DFT results

Within PBEsol, Y8Bi3SbTe4 (R-3m, no. 166) is found to have a mean density of states in a window of roughly ±0.4 eV centred on E_F of 0.410 states/eV per atom.

the strontium tungstate (010) surface (P2/c, no. 13) (17.3 Å thick film) was studied in PBEsol, where its surface energy σ equals 0.51 J/m^2.

the Y3CuZn2 (101) surface (P4/mmm, no. 123) (6.6 Å thick film) was studied in r2SCAN, where its electron work function equals 3.69 eV.

the Pb2CdS2Se (010) surface (P1, no. 1) (8.4 Å thick film) was studied in r2SCAN, where its ionisation energy equals 5.09 eV.

Pb_Ti in Ti6O (C2/m, no. 12) (on 1 of 24 sublattice sites) was studied in PBEsol, where its mean density of states in a window of roughly ±0.4 eV centred on E_F equals 0.953 states/eV per atom.

Within HSEsol, neutral v_Sr in LiSr2RuO6 (Fm-3m, no. 225) (40-atom supercell) is found to have a mean density of states in a window of roughly ±0.4 eV centred on E_F of 0.299 states/eV per atom.

BaCuMnSe3 (Cmcm, no. 63) was studied in MACE-MPA-0 (machine-learned potential), where its E_form equals -0.91 eV/atom.

Within r2SCAN, ordered Mg0.25Cd0.75Te (Cm, no. 8) is found to have a cell length a of 17.11 Å, a b lattice parameter of 4.621 Å and a lattice parameter c of 7.993 Å.

Nb6Ni7 (R-3m) was studied in HSE06 (remark: doubtful: it includes the strain energy of another functional's geometry), where its E_form equals -0.10 eV/atom.

Within optB88-vdW, BaNiSi (P4/nmm, no. 129) is found to have a mean density of states in a window of roughly ±0.2 eV centred on E_F of 0.617 states/eV per atom.

the PtSnTe (100) surface (Pca2_1, no. 29) (6.5 Å thick film) was studied in HSE06 (remark: doubtful: it includes the strain energy of another functional's geometry), where its surface energy σ equals 0.71 J/m^2.

the HfRhGe (10-10) surface (P-62m, no. 189) (22.7 Å thick film) was studied in HSE06 (remark: doubtful: it includes the strain energy of another functional's geometry), where its surface energy σ equals 2.45 J/m^2.

the BaSrCrO4 (010) surface (P2_1/m, no. 11) (8.7 Å thick film) was studied in HSE06, where its calculated band gap E_g equals 2.92 eV.

the chromium monogermanide (10-10) surface (P6/mmm, no. 191) (5.7 Å thick film) was studied in PBEsol (remark: doubtful), where its electron work function equals 4.42 eV.

Within r2SCAN, the Zr4ZnGa (101) surface (P4/mcc, no. 124) (6.1 Å thick film) is found to have a ⟨d_NN⟩ of 2.759 Å, a slab thickness between the outermost nuclei of 4.522 Å and a shortest nearest-neighbor distance of 2.611 Å.

Within HSE06, Hf3Sc3Ru4Ni2 (I4/mmm, no. 139) is found to have an E_form of -0.80 eV/atom.

Within RPA@r²SCAN, NaScTiSnO6 (R3, no. 146) is found to have a formation energy referenced to the R3 phases of NaScTi2O6 and NaScSn2O6 of -0.489 meV/atom.

Within PBEsol, LaPdNiGe2 (P4/nmm) is found to have a mean density of states in a window of roughly ±0.2 eV centred on E_F of 0.605 states/eV per atom, an arithmetic mean of the Voigt and Reuss shear moduli of 50.39 GPa, an E_VRH of 133.2 GPa, an elastic constant C11 of 196.5 GPa, an elastic constant C12 of 63.30 GPa and an elastic constant C13 of 104.8 GPa.

Y5ScNi2Zn4 (C2/m, no. 12) was studied in HSE06, where its E_form equals -0.38 eV/atom.

Within PBEsol, a neutral La interstitial in La2Au3Al4Si2 (Cmmm) (33-atom cell, from the pure elements) is found to have a formation enthalpy of 2.33 eV.

Within HISS+SOC, a sheet of Te2Se (P63mc) (1 layer) is found to have a calculated minimum vertical band gap of 1.308 eV and a hole eff. mass (directional harmonic avg.) of 0.701 m_e.

Pd5In2Ge (Pbam, no. 55) was studied in HSE06, where its mean density of states in a window of roughly ±0.4 eV centred on E_F equals 0.277 states/eV per atom.

Within r2SCAN, the ScZrSnC (10-10) surface (P6_3mc, no. 186) (11.6 Å thick film) is found to have a ⟨d_NN⟩ of 2.446 Å, a slab thickness between the outermost nuclei of 10.42 Å and a shortest nearest-neighbor distance of 2.155 Å.

Within HSE06, the arsenopyrite-type FeAsTe (010) surface (12.1 Å thick film) is found to have a calculated minimum vertical band gap of 1.510 eV.